r2SCAN+U predicts that Sn2FeZnO6 (P1, triclinic) has a theoretical min. direct gap of 0.69 eV.